Simulation summary

compound & symmetry & case & method & remark & highest zone-center phonon [cm-1] \\
\hline
YKSTe & No. 160 & - & DFT (PBEsol) & without LO-TO splitting & 237 \\
ScAsS2 & No. 1 & - & DFT (PBEsol) & without LO-TO splitting & 366 \\
Ti2Ag & I4/mmm & -1.5% uniaxial strain along [001], other dimensions held & HSE12s & without LO-TO splitting & 321 \\
GaZr2N & No. 160 & - & MACE-MPA-0 (machine-learned potential) & without LO-TO splitting & 396 \\